formula & symmetry & case & method & remark & result \\
\hline
monoclinic AuRuTe$_4$ & #10 & - & DFT (r2SCAN) & - & ΔE for the lowest-energy site swap of two unlike atoms 1.59 eV \\
monoclinic Mn$_5$Al (013) surface & #10 & - & DFT (r2SCAN) & - & work function φ 4.43 eV \\
tetragonal Rb$_{16}$PbHg$_7$F$_{32}$ & #123 & - & r²SCAN0 & - & magnetic moment 0.00 Bohr magnetons per atom \\
Er3InS6 & Cmc21 & - & DFT (r2SCAN) & - & theoretical density 5.85 g/cm3; formation energy ΔE$_{cp}$ relative to the most competing phases 23 meV per atom \\
SrCaSi3 & Cmcm & (131) surface & DFT-LDA & - & work function φ 3.72 eV \\
orthorhombic KAlSb$_4$ & #62 & - & r²SCAN+rVV10 & - & ΔE for the lowest-energy site swap of two unlike atoms 1.34 eV \\
fresnoite-type Rb$_2$V$_3$O$_8$ & - & - & DFT (r2SCAN) & the magnetic order is undecided & largest atomic magnetic moment 0.61 Bohr magnetons; μ_0M_s 0.05 T; energy of the lowest non-ferromagnetic order relative to the ferromagnetic state 0.0 meV per magnetic atom \\
triclinic Ba$_4$Ge$_2$Te$_5$Se$_3$ & #1 & - & r²SCAN+rVV10 & - & average volume per atom 35.0 A^3/atom \\
Ni3InN & Pm-3m & (310) surface, no spin & DFT (r2SCAN) & - & work function φ 4.56 eV \\
cubic SmBi (100) surface & #225 & - & r²SCAN+rVV10 & - & surface energy per unit area 0.69 J/m2 \\
tetragonal Be$_2$GeSiP$_4$ & #82 & - & DFT (r2SCAN) & - & E$_f$ -0.40 eV/atom \\
ScTi2N2 & C2/m & - & DFT (r2SCAN) & - & shear modulus G 132 GPa; Young's modulus 319 GPa \\